Simulation summary

When a two-dimensional (2D) nanosheet of Cr2NbSe6 (C2/m) (2-layer slab) is calculated with vdW-DF2, the vacuum work function is 5.8 eV.
We ran LDA on the (010) facet of HgSbTeI (Cm) (8.5 Å thick film) and found that its electron affinity χ is 4.4 eV.
We ran LDA on Sn3AsTe2 (I4/mmm) and found that its C44 is 12.37 GPa and its Poisson's ratio (Voigt–Reuss–Hill average) is 0.319.
When a vanadium dopant on a Ge site in Hf3Ge2 (P4/mbm) (1 in every 12 substituted) is calculated with optB86b-vdW, the mean density of states in a window of roughly ±0.4 eV centred on E_F is 0.688 states/eV per atom.
When an Au dopant on a Mo site in vanadyl molybdate (VMoO5) (P4/n) (1 in every 4 substituted) is calculated with PBEsol, the substitution energy E_sub is 6.6 eV.
We ran CAM-B3LYP on MnMgTe2 (P-4m2) (remark: not the ground state) and found that its largest atomic spin magnetic moment is 4.480 μ_B.
We ran SevenNet-l3i5+D3(BJ) (machine-learned potential) on In4AuAg3O8 (R-3m) and found that its G_VRH is 29.07 GPa, its Young's modulus E in the Hill approximation is 80.69 GPa, its C11 is 159.1 GPa, its C12 is 77.06 GPa, its C13 is 90.76 GPa and its C33 is 287.6 GPa.
We ran r2SCAN+SOC on a neutral Zr vacancy (site 2 of 2) in InPd12Zr3 (P4/mmm) (32-atom host supercell) and found that its mean density of states in a window of roughly ±0.4 eV centred on E_F is 0.514 states/eV per atom.
When a neutral Ti interstitial in TiSn3S8 (R-3m) (24-atom cell) is calculated with optB88-vdW (remark: doubtful), the total magnetization of the cell is 0.001 μ_B and the largest atomic spin magnetic moment is 0.001 μ_B.
We ran HSE03 on the (311) facet of L12 Pd3Fe (Pm-3m) (3.5 Å thick film) (remark: doubtful: it includes the strain energy of another functional's geometry) and found that its surface energy γ is 1.6 J m⁻².
We ran optPBE-vdW on a (001) film of CeSbTe (about 9 Å thick, with Se for the outermost Te) and found that its net magnetic moment μ is 0.3 μ_B/atom.
When Co6Fe3Y2Lu (R-3m) is calculated with N12, the theoretical energy gap is 0.0 eV.
When a Si dopant on an Al site in Al2GaIn3Sb6 (P2) (1 in every 4 substituted) is calculated with r2SCAN (remark: doubtful), the substitution energy E_sub is 1.6 eV.
We ran r2SCAN on a (100) film of BaAgCuSb2 (about 7 Å thick (on the ordered crystal's own axes), with Li for the outermost Cu) and found that its vacuum work function is 3.8 eV.
We ran r2SCAN on ordered MgGa0.5Al0.5InO4 (Cm) and found that its hole conductivity effective mass (directional harmonic mean) is 1.442 m_0, its median of the optical transition energies is 10.18 eV and its energy of mixing ΔE_mix (reference states: Mg2GaAl3O8 and Mg2GaIn3O8, both in space group R3m) is 43.99 meV per atom.
When Sc3Se2S2 (C2/m) is calculated with LDA (remark: doubtful: it includes the strain energy of another functional's geometry), the ΔE_f is -2.0 eV atom⁻¹.